Simulation summary

Calculations on the (11$\bar{2}$0) facet of ZrNbRuC (P$\bar{6}$m2, #187) (7.8 Å film) with EV93 yield a density of states within about 0.2 eV of the Fermi level of 0.554 states/eV per atom.

Calculations on a neutral Ga-on-Rh antisite in Sc4RhZnGa2 (R-3m) (32-atom cell, from the pure elements) with r2SCAN yield a formation energy of 0.65 eV.

With GW (G0W0@r2SCAN), we obtain for a sheet of SnZnTe$_2$ (P6$_3$mc, #186) (1 layer) a theoretical smallest direct gap of 2.421 eV.

Calculations on the (110) surface of RbAlS2 (Ama2) (5.2 Å film) with PBEsol yield a theoretical smallest direct gap of 2.643 eV.